{"compound": "AuNiIn", "space_group": "F-43m", "system": "on the lattice of AuAgIn", "method": "BEEF-vdW", "lowest optical phonon frequency at Γ (imaginary shown as negative) [cm^-1]": 33.38}
{"compound": "NbNiRhAl₃", "space_group": "No. 139", "method": "DFT-HSE06", "electronic density of states near the Fermi level (within about 0.4 eV) [states/eV per atom]": 0.411, "max. Γ phonon freq. (computed cell) [cm^-1]": 358.9, "mixing enthalpy with respect to P4/mmm NbNi₂Al₃ and P4/mmm NbRh₂Al₃ [meV/atom]": 42.59}
{"compound": "ordered TlOCl₀.₅I₀.₅", "space_group": "No. 25", "method": "rVV10", "electronic density of states near the Fermi level (within about 0.4 eV) [states/eV per atom]": 0.206}
{"compound": "CuAuHgSiSe₄", "space_group": "No. 82", "method": "HISS", "remark": "doubtful: the cell and its end members may not have kept one structure", "mixing enthalpy with respect to I4̄2m Cu₂HgSiSe₄ and I4̄2m Au₂HgSiSe₄ [meV/atom]": -1.853}
{"compound": "InGa₂P₃", "space_group": "No. 36", "method": "DFT-HSE06", "computed lowest direct bandgap [eV]": 2.015}
{"compound": "NbWSe2Te2", "space_group": "P3m1", "method": "DFT-r2SCAN", "electronic density of states near the Fermi level (within about 0.2 eV) [states/eV per atom]": 0.524}
{"compound": "CaSc₂In₃", "space_group": "No. 10", "method": "DFT-HSE06", "electronic density of states near the Fermi level (within about 0.4 eV) [states/eV per atom]": 0.591, "max. Γ phonon freq. (computed cell) [cm^-1]": 232.2}
{"compound": "Cs₃Ag₃Sb₂", "space_group": "No. 166", "method": "DFT-PBEsol", "B0 [GPa]": 18}